{"formula": "KLaBaF6", "sg": "P3", "xc": "PBEsol+D3(BJ)", "remark": "doubtful; without LO-TO splitting", "highest Γ-point phonon frequency [cm-1]": 411}
{"formula": "Ag2CdSiS4", "sg": "Pmn21", "case": "+1.2% shear strain between [010] and [100]", "xc": "DFT-r2SCAN", "remark": "without LO-TO splitting", "highest Γ-point phonon frequency [cm-1]": 520}
{"formula": "CoTaNb", "sg": "Imma", "xc": "DFT-r2SCAN", "remark": "doubtful: a missing or small moment may come from starting with too little spin, or none; without LO-TO splitting", "highest Γ-point phonon frequency [cm-1]": 297}
{"formula": "AgGa2AsSe2", "sg": "I-4m2", "xc": "vdW-DF-C09", "remark": "without LO-TO splitting", "highest Γ-point phonon frequency [cm-1]": 270}
{"formula": "Zn3Se2Te", "sg": "Imm2", "xc": "PET-MAD-S 1.6 (machine-learned potential)", "remark": "without LO-TO splitting", "highest Γ-point phonon frequency [cm-1]": 217}
{"formula": "Sn2SiGeO8", "sg": "I-4m2", "xc": "r²SCAN+D3(BJ)-ATM", "remark": "without LO-TO splitting", "highest Γ-point phonon frequency [cm-1]": 976}
{"formula": "VW2HfC4", "sg": "I4/mmm", "xc": "DFT-PBEsol", "remark": "without LO-TO splitting", "highest Γ-point phonon frequency [cm-1]": 711}
{"formula": "Zn3MgSTe3", "sg": "Amm2", "xc": "DFT-r2SCAN", "remark": "without LO-TO splitting", "highest Γ-point phonon frequency [cm-1]": 311}
{"formula": "PtSrGe3", "sg": "I4mm", "xc": "PET-OMat-S (machine-learned potential)", "remark": "without LO-TO splitting", "highest Γ-point phonon frequency [cm-1]": 218}
{"formula": "MnP-type VS", "case": "+1.5% shear, axes [001] and [100]", "xc": "DFT-r2SCAN", "remark": "without LO-TO splitting", "highest Γ-point phonon frequency [cm-1]": 412}
{"formula": "Ti3Rh", "sg": "Cmcm", "xc": "PET-OMAD-S (machine-learned potential)", "remark": "without LO-TO splitting", "highest Γ-point phonon frequency [cm-1]": 289}
{"formula": "ScAg2Zn3", "sg": "P6/mmm", "xc": "DFT-PBEsol", "remark": "without LO-TO splitting", "highest Γ-point phonon frequency [cm-1]": 268}
{"formula": "TlRbCs2F4", "sg": "P2/m", "xc": "DFT-r2SCAN", "remark": "without LO-TO splitting", "highest Γ-point phonon frequency [cm-1]": 235}
{"formula": "SrAg5", "sg": "P6/mmm", "case": "+1.5% biaxial strain in the (11-20) plane", "xc": "DFT-r2SCAN", "remark": "without LO-TO splitting", "highest Γ-point phonon frequency [cm-1]": 186}
{"formula": "V3ScB8", "sg": "P6/mmm", "xc": "PET-OMat-S (machine-learned potential)", "remark": "without LO-TO splitting", "highest Γ-point phonon frequency [cm-1]": 884}
{"formula": "Ni2GeO4", "sg": "Fd-3m", "xc": "DFT-r2SCAN", "remark": "without LO-TO splitting", "highest Γ-point phonon frequency [cm-1]": 740}